Simulation summary

LiYMgBN3 [P3m1] | r²SCAN | net magnetization 0.00 μ_B/atom
Ta3Au2B4 [Immm] | r²SCAN | E_form -0.53 eV atom⁻¹
chalcopyrite GaAs0.5P0.5 (102) surface | r²SCAN | surface energy γ 0.81 J m-2
Hf2Zr2NbC4N [P63/mmc] | r²SCAN | bulk modulus B 256 GPa
Zn2PtO4 [Imma] | r²SCAN | mean atomic volume 11.2 Å³/atom
Al2N3H3 [Cmc2_1], N monovacancy | the study of a defect in HSE06 (on r²SCAN's structures) | donor level below the CBM (HSE06) 1.08 eV | defect acceptor ionization energy EA − EV calculated with HSE06 3.84 eV | depth of the deepest anion vacancy level from the nearest band edge (HSE06) 1.08 eV
TlBiO3 [Pna2_1] | r²SCAN | mass density 10.00 g/cc | E_compound − E_competing phases 28 meV per atom | cohesion energy 3.58 eV atom⁻¹
Mg11V10O21 [Cm] | r²SCAN | mass density 4.60 g/cc | E_compound − E_competing phases 27 meV per atom | cohesion energy 5.59 eV atom⁻¹
Ba3Sr2BiCuTi5O18 [P3m1] | r²SCAN | mass density 6.10 g/cc | cohesion energy 5.99 eV atom⁻¹
NiPd2GeSi2 [Pnma], treated as non-magnetic | r²SCAN | E_form -0.42 eV atom⁻¹
Nb6V2O7 [Fm-3m] | r²SCAN | mean atomic volume 11.3 Å³/atom
Ac3AsS3 (31-42) surface [R3c] | r²SCAN | surface energy γ 0.80 J m-2